HSE06+D3 run on BaZnCl4 in Pnna, No. 52 finished: calculated minimum direct band gap = 6.27 eV, mass density = 3.45 g/cc, E_compound − E_competing phases = -10 meV per atom
r2SCAN meta-GGA run on Mg2CdZnSe4 in I-42m, No. 121 finished: formation energy from the elements = -1.13 eV per atom
r2SCAN meta-GGA run on HfCoGe in Pnma, No. 62 finished: formation energy from the elements = -0.63 eV per atom
r2SCAN+rVV10 run on PbPr2S4 in I-42d finished: κ_lat along the a axis at room temperature from the phonon Boltzmann equation in r2SCAN = 1.16 W/m·K, κ_ph(300 K) parallel to b from the Peierls–Boltzmann equation at the r²SCAN level = 1.16 W/m·K, κ_L,c(300 K) from DFT (r2SCAN) + phonon BTE = 1.17 W/m·K, mean free path above which phonons carry half of the heat at room temperature (Boltzmann transport, r²SCAN) = 17.2 nm, r2SCAN-BTE orientationally averaged lattice thermal conductivity at room temperature in the isotopically pure limit = 1.17 W/m·K, Γ_4ph/Γ_total of heat-carrying phonons at room temperature (r2SCAN, BTE) = 13.0 %
the bands' velocities (r2SCAN, with PBEsol's spin-orbit correction) run on Hf2Ti2N3 in C2/m, No. 12 finished: plasma frequency ω_p (r²SCAN, with any spin-orbit correction) = 3.69 eV
r2SCAN+rVV10 run on N3SO2F in P2_12_12_1, No. 19 finished: formation energy from the elements = -0.49 eV per atom
r2SCAN meta-GGA run on Bi3ScMo2O12 in C2/c, No. 15, (100)-oriented surface finished: surface energy = 0.51 J/m2
r2SCAN meta-GGA run on Hf2PdAu3 in P4mm, No. 99 finished: atomic volume = 17.9 Å³ per atom